TaRh (Pmma, No. 51); r²SCAN+rVV10; theoretical band gap: 0.00 eV [measured: TaRh (phase not stated): band gap 0 eV (a metal, no gap)]